{"compound": "4H-SiC", "system": "pair made of a S substitutional on C and a P substitutional on Si, 4H host, defect with charge +1 and Cs point-group symmetry", "method": "HSE06 at r²SCAN's lattice", "interatomic distance d_P–C from the defect P, averaged over 3 adjacent C atoms [Å]": 1.806}